Calculated properties

r2SCAN predicts that CuF3 (space group P6_322) (-2% biaxial strain parallel to (10-10)) (remark: without LO-TO splitting) has a top optical phonon of 551 cm⁻¹.
WC gives TiZr2Si2 (space group P4/mbm) (lattice parameters set to TiTa2Si2 values) a density of states within about 0.2 eV of the Fermi level of 0.883 states/eV per atom.
WC gives ilmenite LiNbO3 a computed smallest direct gap of 4.070 eV. Experimentally, LiNbO3 (R3c) has a smallest direct gap of 3.9 eV (single crystal, 298 K, direct transition).
PBEsol gives Y4AsN3 (space group Pm-3m) a volume of 17 Å³ per atom.